## elementary step MoF5* → MoF4* + F* on Si-covered Mo(110) with 10.7 preadsorbed Si atoms per nm², 1.12 nm² cell
r2SCAN+rVV10//rev-vdW-DF2 results
remark: the same calculation in rev-vdW-DF2 missed its lab check on clean surfaces' barriers
E_a,app (from the gas-phase reactant): -3.11 eV
ΔE_a,app (covered − clean), with gas-phase reference states: 1.33 eV